DFT results

formula	symmetry	functional	result
MgNbO$_3$F	C2/m	r2SCAN	elastic stiffness constant C$_{46}$ -11.0 GPa
Sr2ZrF8	C2/m	r2SCAN	electron effective mass 21.00 m_0
Tl$_5$Br$_2$F$_3$	C2/m	r2SCAN + SOC	spin-orbit-induced spin splitting in the valence band 0.00 meV; valence-band spin-splitting constant 0.00 eV Å; conduction-band spin splitting Δ$_c$ 0.00 meV; conduction-band spin-splitting coefficient α 0.00 eV Å
LaBi2O4At	P4/mmm	r2SCAN shifted to the HSE06 gap	ordinary refractive index at 589 nm 2.85; refractive index n$_c$ at 589 nm 2.61
NiTi6N4	Cmcm	r2SCAN	Ni 3d orbital occupancy per atom 8.8; centroid of the occupied Ni 3d PDOS (E$_F$ = 0) -2.61 eV; Ti 3d orbital occupancy per atom 2.7; centroid of the occupied Ti 3d PDOS (E$_F$ = 0) -3.00 eV; N 2p orbital occupancy per atom 4.2; centroid of the occupied N 2p PDOS (E$_F$ = 0) -5.46 eV
RuPt3	P4/mmm	r2SCAN	⟨q$_{Bader}$⟩(Ru) 0.43 e; ⟨q$_{Bader}$⟩(Pt) -0.14 e
C15 SrRh$_2$	-	r2SCAN	minimum Rh–Rh interatomic distance 2.72 Å; Sr–Rh nearest-neighbor distance 3.19 Å
TlBi$_3$O$_4$Cl$_2$	Amm2	r2SCAN+rVV10 shifted to the HSE06 gap	index of refraction along a at a wavelength of 589 nm 2.44; refractive index n$_b$ at 589 nm 2.44; refractive index n$_c$ at 589 nm 2.37
Y$_3$BC$_3$	P4/mmm	r2SCAN	unscreened Drude ħω_p 2.02 eV; minimum principal-axis bare plasma energy ħω_p,min 1.93 eV; energy of the lowest plasmon mode 13.64 eV; interband absorption onset energy 0.64 eV; fraction of incident sunlight absorbed by an opaque specimen 67 %; visible transmittance T$_{vis}$ at a film thickness of 10 nm 49 %
CsRbAuAs	P2$_1$/m	HSE06	calculated band-gap energy 1.39 eV
Ti(PO$_4$)F	C2/c	r2SCAN	elastic stiffness constant C$_{46}$ -6.6 GPa
ordered Cs$_{1.5}$K$_{0.5}$MnCl$_4$	P-3m1	r2SCAN+U+rVV10	magnetic moment per atom 0.00 μ_B/atom
Mg$_9$Ag$_{11}$Al$_4$	Cmmm	r2SCAN	g(E$_F$) 0.26 per eV per atom
PrAuPb	P6$_3$/mmc	r2SCAN	mean atoms-in-molecules (AIM) basin volume for Pr 22.6 Å³; mean atoms-in-molecules (AIM) basin volume for Au 28.1 Å³; mean atoms-in-molecules (AIM) basin volume for Pb 29.8 Å³
KLuGeS4	P21	HSE06	calculated band-gap energy 3.52 eV
LiAgTcF$_6$	P-31c	r2SCAN shifted to the HSE06 gap	RI (long-wavelength limit) 1.62; high-frequency relative permittivity 2.64; RI at 589 nm 1.65; static electronic birefringence 0.000; birefringence value (Δn) at λ = 589 nm 0.005; Abbe number (ν$_d$) 28
Sc$_5$Ru$_6$Al	Immm	r2SCAN	ρλ product along the least favorable axis 15.1 ×10⁻¹⁶ Ω m²
Y$_2$MgNiO$_6$	P2$_1$/c	HSE06	calculated E$_g$^dir 3.13 eV; bandgap calculated with spin–orbit coupling (SOC) 2.98 eV
Rb$_2$KTiCl$_6$	Immm	r2SCAN+U+rVV10	magnetic moment per atom 0.10 μ_B/atom
CsRbSrI4	I4mm	r2SCAN+rVV10 shifted to the HSE06 gap	lowest photon energy with direct absorption coefficient α$_{dir}$ ≥ 1 μm⁻¹ 4.75 eV; calculated absorption onset energy minus bandgap 0.18 eV; lowest photon energy with direct absorption coefficient α$_{dir}$ ≥ 10 μm⁻¹ 5.43 eV; direct-transition absorption coefficient α(589 nm) 0.00 per μm; ideal solar cell efficiency for a 0.5 μm thick absorber with direct absorption only 0.0 %
ordered Sc$_2$Sn$_{0.5}$Ge$_{0.5}$N	P-6m2	r2SCAN	Sc–N nearest-neighbor distance 2.23 Å; Sc–Ge nearest-neighbor distance 2.87 Å; Sc–Sn nearest-neighbor distance 3.07 Å
LiTl2CdBr5	Cmc21	r2SCAN+rVV10	enthalpy of formation -1.16 eV/atom
Y$_2$NiCu$_3$	Pmm2	r2SCAN	Y 4d orbital occupancy per atom 2.2; centroid of the occupied Y 4d PDOS (E$_F$ = 0) -2.41 eV; Ni 3d orbital occupancy per atom 8.9; centroid of the occupied Ni 3d PDOS (E$_F$ = 0) -1.66 eV; Cu 3d orbital occupancy per atom 9.7; centroid of the occupied Cu 3d PDOS (E$_F$ = 0) -3.29 eV
Sc$_2$HfCu$_3$	Cmmm	r2SCAN	⟨q$_{Bader}$⟩(Sc) 1.50 e; ⟨q$_{Bader}$⟩(Hf) 1.36 e; ⟨q$_{Bader}$⟩(Cu) -1.46 e